DFT results

Q: What does G0W0@r2SCAN (with r2SCAN's spin-orbit coupling added) give for NaSbI4 [P2/c, monoclinic]?
A: The computed least direct gap by G0W0 with spin-orbit coupling is 2.98 eV and the computed excess of the least direct gap over the band gap by G0W0 with spin-orbit coupling is 0.00 eV.

Task: estimate the HSE result for InAlS3 [P61].
Answer: computed band gap 3.44 eV

Task: estimate the HSE result for MgSn2O3 [Pnma, orthorhombic].
Answer: computed band gap 1.62 eV

Q: What does r2SCAN+rVV10 give for 1T-chromium ditelluride [P-3m1, trigonal] (orbitals: Cr Te)?
A: The depth of a free layer's highest filled level below the vacuum's is 5.54 eV, the step in the vacuum level across a free layer is 0.00 eV, the computed excess of a free layer's band gap over the crystal's is 0.00 eV, the net moment of a free layer is 21.4 μB per nm² and the exfoliation energy is 27.5 meV/Å².

Task: estimate the r²SCAN result for the (131) surface of Ta8B11 [Cmcm].
Answer: work function 4.36 eV

Q: What does r2SCAN+U give for Sr2MnSn2O8(100) surface [C2/m, monoclinic]?
A: The surface energy is 0.86 J/m2.

Q: What does r²SCAN give for La3Ni6Al2(310) surface [Im-3m, cubic]?
A: The surface energy is 1.08 J/m2.

Q: What does r²SCAN give for BaCuAs2O7 [P21/c]?
A: The bulk modulus is 56 GPa.

Task: estimate the r2SCAN+rVV10 result for BaSrZnWO6(111) surface [F-43m, cubic] (remark: from the mean of two faces 0.4 eV apart; about 1.5 eV more on a face of like energy; the crystal distorts in a learned potential).
Answer: semilocal electron affinity 1.55 eV and semilocal ionisation energy 4.88 eV

Task: estimate the r2SCAN+rVV10 result for CsSnTeSe2(001) surface [P-1, triclinic].
Answer: surface energy 0.18 J/m2

Q: What does GGA-PBEsol give for the (0001) surface of Ba4Ni2Zn [P-3m1] (no spin)?
A: The surface energy is 0.27 J/m2.

Q: What does DD-r2SCANH with spin-orbit coupling give for SrGeSe2 [P21/c, monoclinic]?
A: The excess of the least direct gap over the band gap by DD-r2SCANH is 0.04 eV.

Task: estimate the r2SCAN+rVV10 result for Sn3As2Te2S4 [R-3m, rhombohedral].
Answer: bulk modulus 44 GPa

Task: estimate the r2SCAN+rVV10 result for K3NdAs2S8 [C2/c, monoclinic] (remark: 4f moments left out).
Answer: magnetic moment 0.00 μB/atom

Q: What does the study of a defect (r2SCAN, against HSE06's band edges) give for interstitial I in Ba3Sc4O9 [R-3m]?
A: The defect's formation energy in mid-gap, under the growth that favours it is 7.40 eV.

Q: What does r2SCAN+rVV10 give for KCaPt6B2 [P6/mmm, hexagonal]?
A: The magnetic moment is 0.00 μB/atom.